Calculated properties

optB86b-vdW gives a substitutional Zn impurity at the Ga site (Zn_Ga) (site 1 of 4) in ordered MgGa₄.₅Al₀.₅ (space group P4/mmm) (1 in every 18 substituted) (remark: doubtful: it includes the strain energy of another functional's geometry) a substitutional energy of 0.03 eV.
DFT-HSE06 predicts that a substitutional P impurity at the N site (P_N) (next to 1 Li, 1 Nb and 4 Sc) in lithium scandium niobium nitride LiSc₂NbN₄ (space group Fmm2) (1 in every 16 substituted) has a substitutional energy of 3.61 eV.
DFT-PBEsol gives a substitutional Al impurity at the B site (Al_B) in hafnium diboride (space group P3̄m1) (1 in every 36 substituted) a substitutional energy of 3.86 eV.
DFT (LDA) gives a substitutional In impurity at the Ge site (In_Ge) (site 12 of 12) in ordered Sn₀.₀₆₂₅Ge₀.₇₅Si₀.₁₈₇₅ (space group Pm) (1 in every 24 substituted) (remark: doubtful: it includes the strain energy of another functional's geometry) a substitutional energy of 0.88 eV.
DFT-r2SCAN gives S substituting for P (site 3 of 8) in InGa7P8 (space group R3m) (1 in 24) a substitutional energy of 0.79 eV.
DFT-r2SCAN predicts that a substitutional Zr impurity at the Ca site (Zr_Ca) (12-fold site) in Ca₃Pd₉B₂Sn (space group P3̄m1) (1 in every 6 substituted) has a substitutional energy of -0.05 eV.
DFT-PBEsol gives a substitutional Nb impurity at the Ti site (Nb_Ti) in TiMnGa₄ intermetallic (space group P4/mmm) (1 in every 4 substituted) a substitutional energy of 0.79 eV.
mBEEF predicts that Hg substituting for Al (3-fold site) in LaRhAl5 (space group P4/mmm) (1 in 20) (remark: doubtful: it includes the strain energy of another functional's geometry) has a substitutional energy of 0.74 eV.
DFT-PBEsol gives a substitutional Au impurity at the Rh site (Au_Rh) in RuRhGa₂ intermetallic (space group P4/mmm) (1 in every 8 substituted) a substitutional energy of 1.08 eV.
DFT-r2SCAN gives a substitutional Bi impurity at the Pd site (Bi_Pd) (site 3 of 3) in tetragonal palladium sulfide (1 in every 16 substituted) a substitutional energy of 0.89 eV.
PET-OMat-S (machine-learned potential) gives a substitutional Re impurity at the Mo site (Re_Mo) in molybdenum nickel silicide MoNi₂Si₃ (space group R3m) (1 in every 4 substituted) a substitutional energy of 0.60 eV.
r²SCAN-L predicts that a substitutional Pb impurity at the Ge site (Pb_Ge) (site 2 of 2) in ordered Sn₀.₅Ge₀.₅Te (space group Pm) (1 in every 8 substituted) (remark: doubtful: it includes the strain energy of another functional's geometry) has a substitutional energy of -0.86 eV.